Formula; Symmetry; Theory; V/N [Å³ per atom]
GeSn5N8; No. 166; DFT-PBEsol; 12.7